DFT results

| Compound | Space group | Method | Formation energy from the elements [eV/atom] |
|---|---|---|---|
| LaPtIn₄ | P4/mmm | r2SCAN meta-GGA | -0.57 |
| NaBaCeBiO₆ | F4̄3m | r2SCAN meta-GGA | -2.34 |
| Li2GeCl6 | R-3 | r2SCAN meta-GGA | -1.45 |
| Rb₃TaSe₅ | P6₃/m | r2SCAN+rVV10 | -1.13 |